Calculations on a neutral Ge vacancy defect (5-fold site) in SnMg₄Sr₂Ge₃ [P4̄m2, no. 115] (30-atom supercell, referenced to the pure elements) with PBEsol yield a formation energy of 1.93 eV.
With optB86b-vdW, we obtain for a 2D sheet of WSeTe [Pmmn, no. 59] (number of layers: 1) an ionization energy of 5.03 eV.
With HSE06, we obtain for a neutral O vacancy defect (site 1 of 4) in LiSb₃O₈ [P2₁/c, no. 14] (48-atom supercell, referenced to the pure elements) (remark: doubtful: it includes the strain energy of another functional's geometry) a formation energy of 3.37 eV.
With v2-sregTM, we obtain for a (112̄0)-oriented surface of PtYP [P6̄m2, no. 187] (slab thickness = 8.2 Å) an E_vac − EF of 3.96 eV.